ZrNb2Al4 [I4/mmm] by DFT-r2SCAN → enthalpy of formation -0.47 eV per atom
1L bismuth oxybromide on an aluminum(111) electrode by r²SCAN+rVV10 with HSE06 band edges (remark: this method failed a lab check: a barrier's change between two contacts, against spectra) → Schottky barrier Φ<sub>n</sub> -0.343 eV, Schottky barrier Φ<sub>p</sub> 3.45 eV